Computed values

Ga8TeSe5S2 in Pm, neutral S vacancy (site 2 of 2), 32-atom cell, from the pure elements / r²SCAN+D3(BJ) / E_form 3.56 eV